DFT results

Nb2VSe8S (P21/m), (10-1) surface / r²SCAN+rVV10 / γ_surf 0.20 J m-2
Ti5CrB9 (Cmcm) / DFT (r2SCAN) / formation energy -0.97 eV/atom
CoGeMoSe6 (P63mc) / r²SCAN+rVV10 / maximum local moment m_max 1.07 μ_B / μ_0M 0.00 T / Fermi-level spin polarization magnitude 0.00 % / energy by which FM order is favored over the best competing order -35 meV per magnetic atom
Lu2Fe4GeSiC2 (Cm) / DFT (r2SCAN) / shear modulus 64 GPa / Young's modulus of elasticity 165 GPa
K4Mg2TiIrO6F6 (I4/mmm) / r²SCAN+rVV10 / net magnetic moment μ 0.00 μ_B/atom
Fe6CoRh5 (Immm), double counting: fixed, bands: r2scan, kelvin: 600 / r²SCAN+DMFT at 600 K with a fixed double counting / share of the density of states projected onto magnetic ions at the poorer gap edge in dynamical mean-field theory (0 if there is no gap or a wide band sets it) 0.00 % / mean persistent Fe moment (DMFT) 2.72 μ_B
Au2UTe6 (C2/m) / r²SCAN+rVV10 (remark: the magnetic order is undecided) / maximum local moment m_max 2.38 μ_B / μ_0M 0.11 T / Fermi-level spin polarization magnitude 34 %
YCrNbO7 (P21/c) / r²SCAN+rVV10 / calculated smallest direct band-gap energy E_g,dir 2.86 eV
HfMnB4 (Pbam) / DFT (r2SCAN) / maximum local moment m_max 1.65 μ_B / μ_0M 0.00 T / Fermi-level spin polarization magnitude 0.00 % / energy by which FM order is favored over the best competing order -11 meV per magnetic atom
TaOI2Br (C2/m), (2 0 1) surface plane / r²SCAN+rVV10 / γ_surf 0.17 J m-2
YTh4CoPd14 (C2/m) / DFT (r2SCAN) (remark: the magnetic order is undecided) / maximum local moment m_max 1.09 μ_B / μ_0M 0.02 T / Fermi-level spin polarization magnitude 41 % / energy by which FM order is favored over the best competing order 1 meV per magnetic atom
LuMgTiH7 (C2/m) / r²SCAN+rVV10 / net magnetic moment μ 0.00 μ_B/atom
Y2MgO4 (P21/c) / DFT (r2SCAN) / calculated energy band gap 5.04 eV
CrRuP (Pnma) / DFT (r2SCAN) / bulk elastic modulus 189 GPa
Sc3In2N5 (Cmmm) / DFT (r2SCAN) / average volume per atom 12.5 Å³/atom
NaCa6Mn7Te14 (P2/c) / DFT (r2SCAN) / maximum local moment m_max 4.23 μ_B / μ_0M 0.00 T / Fermi-level spin polarization magnitude 0.00 % / energy by which FM order is favored over the best competing order -331 meV per magnetic atom
MgVP2O6N (C2) / r²SCAN+U / average volume per atom 10.5 Å³/atom
Sb2TeS2O14 (C2/m) / diffusion Monte Carlo on cohesion (with LDA's fixed nodes) / DMC cohesive energy 3.96 eV/atom
TiVGaC (P-3m1) / DFT (r2SCAN) / average volume per atom 12.7 Å³/atom
Zn2ZrGeN4 (Pm) / DFT (r2SCAN) / density ρ 6.15 g/cc / energy above the convex hull of competing phases 44 meV per atom / cohesive energy of the solid 4.64 eV/atom
Na3MoF6 (P21/c) / DFT (r2SCAN) / formation energy -2.87 eV/atom
MgCoC (P4/nmm) / DFT-PBEsol / formation energy 0.16 eV/atom
BaCdInBi2 (R-3m) / DFT (r2SCAN) / shear modulus 16 GPa / Young's modulus of elasticity 42 GPa
CoO(OH) (cobalt oxyhydroxide) (Pnma), (1 0 1) surface plane, NSP calculation / r²SCAN+rVV10 / γ_surf 1.22 J m-2